Simulation summary

## C54-titanium disilicide, tungsten incorporated on the titanium sublattice, 1-in-12 replacement
PET-OMat-S (machine-learned potential) results
substitution energy: 0.49 eV

## SnGe9 (Cm, #8), phosphorus incorporated on the germanium sublattice (site 8 of 9), 1-in-27 replacement
PET-OMat-S (machine-learned potential) results
substitution energy: 0.27 eV

## GaAlN2 (Pmc2_1, #26), zinc incorporated on the aluminum sublattice, 1-in-8 replacement
GGA-PBEsol results
remark: doubtful: it includes the strain energy of another functional's geometry
substitution energy: 4.49 eV

## Ta2W2CN3 (Cmm2), Nb substituting for W, 1 in 8
r²SCAN results
substitution energy: -2.17 eV

## MgAgSb (magnesium silver antimonide) (F-43m, #216), germanium incorporated on the antimony sublattice, 1-in-8 replacement
r2SCAN+SOC results
remark: doubtful: it includes the strain energy of another functional's geometry
substitution energy: 0.53 eV

## Mo4S5Te3 (P3m1, #156), selenium incorporated on the sulfur sublattice (site 1 of 5), 1-in-20 replacement
r2SCAN+D3(BJ) results
substitution energy: 0.33 eV

## Ba3LaAs2 (C2/m, #12), lead incorporated on the arsenic sublattice, 1-in-10 replacement
GGA-PBE results
remark: doubtful: it includes the strain energy of another functional's geometry
substitution energy: 1.31 eV

## α′-Ag3In, tin incorporated on the indium sublattice, 1-in-8 replacement
r2SCAN+rVV10 results
substitution energy: 0.34 eV